| crystal | symmetry | case | method | Sommerfeld coefficient γ (r2SCAN, SOC-corrected where applicable) [mJ/(mol K²)] |
|---|---|---|---|---|
| Sc4BC4 | I4/mmm | spin-orbit: if heavy | r²SCAN with the coupling to phonons | 5.26 |
| MoB3 | R-3m | - | r²SCAN with the coupling to phonons | 1.33 |
| LiTiAlB6 | No. 183 | spin-orbit: if heavy | r²SCAN with the coupling to phonons | 5.38 |
| titanium trialuminide | No. 139 | - | r²SCAN with the coupling to phonons | 3.19 |
| B19 MoRh | - | spin-orbit: if heavy | r²SCAN with the coupling to phonons | 5.57 |
| Ti4NbC3N2 | No. 139 | - | r²SCAN with the coupling to phonons | 13.58 |
| NaNb2CO2 | No. 194 | spin-orbit: if heavy | r²SCAN with the coupling to phonons | 4.47 |